## ordered Ba$_{0.5}$Sr$_{1.5}$GeSe$_4$ [Pm, no. 6]
DFT-PBEsol results
remark: doubtful: the cell and its end members may not have kept one structure
excess enthalpy over a mechanical mixture of P21/m Ba$_2$GeSe$_4$ and P21/m Sr$_2$GeSe$_4$: 9.505 meV/atom